According to r²SCAN, an O atom (bonded to 2 Ga and 1 Zn; 3.74 Å from the defect) at interstitial H (charge -1; as a hydroxyl; nearest metals Zn at 2.5 Å, In at 2.7 Å, In at 2.7 Å, Ga at 2.9 Å and Ga at 3.6 Å) in amorphous InGaZnO4 of low density (4.75 g/cm³) (remark: not checked against measurements; a learned potential made the glass; it may ionize in a larger cell; metals trap two of the electrons, and in HSE06 such forms are almost never as stable as charge +1; without the cell's charged background, about 0.2 eV higher per unit of positive charge; with the core hole its sign may differ) has an initial-state chemical shift of the O 1s binding energy from its mean in the defect-free film of 0.15 eV and an O 1s binding energy shift without final-state effects, relative to the same atom in the absence of the defect of -0.03 eV.